First-principles data

TaNb₃C₂ (space group Pmc2₁) was studied in AM05 (remark: doubtful: it includes the strain energy of another functional's geometry), where its formation energy referenced to the Pnma phases of Nb₂C and Ta₂C equals 6.155 meV atom⁻¹.